PBE0 run on B2O6S (space group P6/mcc, No. 192) finished: V/N = 14.6 A^3/atom
r²SCAN+rVV10 run on F7Pb2 (space group I4/m, No. 87) finished: calculated direct band gap = 3.04 eV
r2SCAN meta-GGA run on IrReY (space group Imma, No. 74), spin-unpolarized finished: V/N = 18.2 A^3/atom
r2SCAN meta-GGA run on CaSc2ThO6 (space group Pmc21) finished: calculated band gap = 4.75 eV